Computed values

r²SCAN run on InGa8Al2 (C2/m) finished: field gradient Vzz (In) = 14.7 ×10²¹ V/m², field gradient's asymmetry (In) = 0.19, quadrupole coupling size (In) = 275 MHz, highest NQR line (In) = 45.7 MHz, field gradient Vzz (Al) = -1.32 ×10²¹ V/m², field gradient's asymmetry (Al) = 0.78
r²SCAN run on Cs2RbYF6 (Fm-3m) finished: field gradient Vzz (Cs) = 0.00 ×10²¹ V/m², field gradient Vzz (Rb) = 0.00 ×10²¹ V/m², field gradient Vzz (Y) = 0.00 ×10²¹ V/m², field gradient Vzz (F) = -0.49 ×10²¹ V/m², field gradient's asymmetry (F) = 0.00
r²SCAN run on AlAg2Ba (R-3m) finished: field gradient Vzz (Ba) = -12.3 ×10²¹ V/m², field gradient's asymmetry (Ba) = 0.00, quadrupole coupling size (Ba) = 70.1 MHz, highest NQR line (Ba) = 35.0 MHz, field gradient Vzz (Ag) = 12.4 ×10²¹ V/m², field gradient's asymmetry (Ag) = 0.00
r²SCAN+rVV10 run on GaHgSCl (P3m1) finished: field gradient Vzz (Ga) = -5.31 ×10²¹ V/m², field gradient's asymmetry (Ga) = 0.00, quadrupole coupling size (Ga) = 22.0 MHz, highest NQR line (Ga) = 11.0 MHz, field gradient Vzz (S) = -7.21 ×10²¹ V/m², field gradient's asymmetry (S) = 0.00
r²SCAN+rVV10 run on Fr2TlBiCl6 (P21/c) finished: field gradient Vzz (Fr) = 7.48 ×10²¹ V/m², field gradient's asymmetry (Fr) = 0.53, field gradient Vzz (Tl) = -1.22 ×10²¹ V/m², field gradient's asymmetry (Tl) = 0.41, field gradient Vzz (Bi) = 0.78 ×10²¹ V/m², field gradient's asymmetry (Bi) = 0.61
r²SCAN run on BeCa2N2 (I4/mmm) finished: field gradient Vzz (Ca) = 4.66 ×10²¹ V/m², field gradient's asymmetry (Ca) = 0.00, quadrupole coupling size (Ca) = 4.59 MHz, highest NQR line (Ca) = 0.984 MHz, field gradient Vzz (Be) = -1.66 ×10²¹ V/m², field gradient's asymmetry (Be) = 0.00
r²SCAN+rVV10 run on TcKBr3 (C2/m) finished: field gradient Vzz (K) = 0.43 ×10²¹ V/m², field gradient's asymmetry (K) = 0.71, quadrupole coupling size (K) = 0.626 MHz, highest NQR line (K) = 0.338 MHz, field gradient Vzz (Tc) = 35.9 ×10²¹ V/m², field gradient's asymmetry (Tc) = 0.02
r²SCAN run on PdFeSi (P4/nmm) finished: field gradient Vzz (Fe) = 3.89 ×10²¹ V/m², field gradient's asymmetry (Fe) = 0.00, field gradient Vzz (Pd) = -5.65 ×10²¹ V/m², field gradient's asymmetry (Pd) = 0.00, quadrupole coupling size (Pd) = 90.2 MHz, highest NQR line (Pd) = 27.0 MHz